Computed values

Calculations on Ga on Zr's site next to Nb on Zr's site in monoclinic ZrO2 (space group P21/c) (charge +1, spin 1/2, about C1 symmetry, nucleus: O with 3 Zr at 2.04 to 2.18 Å, 2.94 Å from the atom with the most spin) with r²SCAN on HSE06 geometries (remark: a lower, rearranged state exists) yield an eQV_zz/h at the ¹⁷O nucleus of -1.02 MHz and a N↑ − N↓ in the atom's Voronoi cell of 0.032 electrons.

Calculations on a Si-on-Hf substitution next to a Mg-on-Hf substitution (Si(Hf)–Mg(Hf)) in m-HfO₂ (charge -1, spin 1/2, about C1 symmetry, nucleus: O with 1 O at 2.08 Å and 3 Hf at 2.09 to 2.15 Å, 2.08 Å from the atom with the most spin) with r²SCAN on HSE06 geometries (remark: this charge is never the stable one) yield an eQV_zz/h at the ¹⁷O nucleus of -5.56 MHz and a N↑ − N↓ in the atom's Voronoi cell of 0.435 electrons.

With HSE06 hybrid DFT, we obtain for an O vacancy next to a Zn-on-Al substitution (V(O)–Zn(Al)) in corundum (Al₂O₃) (charge +2, spin 1/2, about C1 symmetry, nucleus: O with 3 Al at 1.84 to 2.03 Å and 1 Zn at 2.01 Å, 2.55 Å from the atom with the most spin) (remark: the sign means little, as η is near 1) an eQV_zz/h at the ¹⁷O nucleus of -4.60 MHz and an EFG asymmetry parameter η of 0.97.

Calculations on a Ga-on-Hf substitution next to a F-on-O substitution (Ga(Hf)–F(O)) in HfZrO₄ (space group #7) (polar orthorhombic phase, Hf and Zr in alternate (001) planes, charge -1, spin 1/2, on the O site with 2 Hf and 1 Zr at a mean 2.11 Å, about C1 symmetry, nucleus: O with 1 Ga at 1.97 Å, 1 Hf at 2.09 Å and 1 Zr at 2.10 Å, 1.97 Å from the atom with the most spin) with r²SCAN on HSE06 geometries (remark: this charge is never the stable one) yield an eQV_zz/h at the ¹⁷O nucleus of -2.67 MHz and a N↑ − N↓ in the atom's Voronoi cell of 0.081 electrons.